alpha-alumina (R-3c), interstitial silver atom, charge +2, spin 1/2, about Ci symmetry, nucleus: Al with 6 O at 1.80 to 2.10 Å, 2.87 Å from the atom with the most spin, mean of 2 alike; DD-PBE0 on HSE06 geometries (remark: the isotropic part lacks core polarization); ²⁷Al isotropic hyperfine coupling constant: -4.13 MHz; axial part b of the aluminum-27 hyperfine interaction (A∥ = A<sub>iso</sub> + 2b): 0.46 MHz
wurtzite aluminum nitride (P6<sub>3</sub>mc), palladium-for-aluminum substitution, charge +1, spin 1, about C3v symmetry, nucleus: Al with 4 N at 1.87 to 1.89 Å, 3.18 Å from the atom with the most spin, mean of 6 alike; HSE06 (remark: the isotropic part lacks core polarization); ²⁷Al isotropic hyperfine coupling constant: -1.42 MHz; axial part b of the aluminum-27 hyperfine interaction (A∥ = A<sub>iso</sub> + 2b): 0.77 MHz
hexagonal boron nitride, aluminum–aluminum complex (Al<sub>B</sub>–Al<sub>B</sub>), at the measured lattice, charge +1, spin 1/2, about C2 symmetry, nucleus: Al with 4 N at 1.75 to 2.02 Å, part of the defect, 1.8 Å from the atom with the most spin, mean of 2 alike; DD-PBE0 on HSE06 geometries (remark: the isotropic part lacks core polarization); ²⁷Al isotropic hyperfine coupling constant: -36.8 MHz; axial part b of the aluminum-27 hyperfine interaction (A∥ = A<sub>iso</sub> + 2b): 3.03 MHz
sinoite (disilicon dinitride oxide), aluminum–aluminum complex (Al<sub>Si</sub>–Al<sub>Si</sub>), charge +1, spin 3/2, about C1 symmetry, nucleus: Al with 1 O at 1.68 Å and 3 N at 1.80 to 1.90 Å, part of the defect, 1.86 Å from the atom with the most spin; HSE06 (remark: the isotropic part lacks core polarization); ²⁷Al isotropic hyperfine coupling constant: -15.1 MHz; axial part b of the aluminum-27 hyperfine interaction (A∥ = A<sub>iso</sub> + 2b): 0.27 MHz